HSE06-D3(BJ)//r²SCAN+rVV10 gives the reaction Hf(CH3COO)2* + CH3COOH(g) → Hf(CH3COO)3* + H* (on O) at a top Hf atom (originally bonded to 5 O) on clean a-HfO2 (lateral cell area of 1.19 nm²) (remark: not checked against measurements; a state may be metastable; one patch of a glass that a learned potential made) a reaction energy ΔE for taking up the ligand of -1.00 eV.

r²SCAN+rVV10 predicts that the reaction Al* + F* + HNMe2(g) → Al(NMe2)* + HF(g) at a top Al atom (originally bonded to 5 F) on α-AlF3(11-20) (lateral cell area of 1.39 nm²) (remark: not checked against measurements) has a reaction energy ΔE for taking up the ligand of 0.68 eV.

RPBE//r²SCAN+rVV10 gives the reaction Al(C2H5)2* + F* + Zn(C2H5)2(g) → Al(C2H5)3* + ZnF(C2H5)(g) at a top Al atom (originally bonded to 2 O and 2 F) on amorphous Al2O3 with 7.2 F/nm² (lateral cell area of 1.11 nm²) (remark: not checked against measurements; a state may be metastable; one patch of a glass that a learned potential made; the surface is metastable, as it has a lower form) a reaction energy ΔE for taking up the ligand of 2.17 eV.

r²SCAN+rVV10 gives the reaction La* + F* + HCOOH(g) → La(HCOO)* + HF(g) at a top La atom (originally bonded to 9 F) on LaF3(0001) (1.33 nm² cell) (remark: not checked against measurements) a reaction energy ΔE for taking up the ligand of 0.00 eV.

HSE06-D3(BJ)//r²SCAN+rVV10 gives the reaction GaCl2* + F* + SiCl4(g) → GaCl3* + SiFCl3(g) at a top Ga atom (originally bonded to 5 F) on GaF3(01-12) at its fivefold site (lateral cell area of 2.01 nm²) (remark: not checked against measurements; a state may be metastable) a reaction energy ΔE for taking up the ligand of 0.05 eV.

ωB97M-V//r²SCAN+rVV10 gives the reaction Hf(OCH3)2* + F* + Si(CH3)3(OCH3)(g) → Hf(OCH3)3* + SiF(CH3)3(g) at a top Hf atom (originally bonded to already come out onto the surface, 6.3 Å from its site, and has 6 F) on F-terminated m-HfO2(-111) (18.3 F nm⁻²) (with surface reconstruction, 1.31 nm² surface cell) (remark: not checked against measurements; includes a rearrangement of the surface; the surface has many rebuilt forms, and lower ones may exist; the surface is metastable, as it has a lower form) a reaction energy ΔE for taking up the ligand of -0.35 eV.

ωB97M-V//r²SCAN+rVV10 gives the reaction Hf(C2H5)3* + F* + C2H6(g) → Hf(C2H5)4* + HF(g) at a top Hf atom (originally bonded to 6 F) on HfF4(100) surface (lateral cell area of 1.52 nm²) (remark: not checked against measurements) a reaction energy ΔE for taking up the ligand of 4.47 eV.